Simulation summary

compound, case, functional, remark, principal ¹⁷⁷Hf hyperfine value (smallest in size) [MHz], principal ¹⁷⁷Hf hyperfine value (middle in size) [MHz], principal ¹⁷⁷Hf hyperfine value (largest in size) [MHz]
monoclinic hafnium oxide, "complex formed by Sr substituting for Hf and Ti substituting for Hf (Sr_Hf–Ti_Hf), charge -1, spin 1/2, about C1 symmetry, nucleus: Hf with 7 O at 1.98 to 2.31 Å, 2.2 Å from the atom with the most spin", HSE06, this charge is never the stable one; the isotropic part lacks core polarization, -18.6, -19.9, -21.2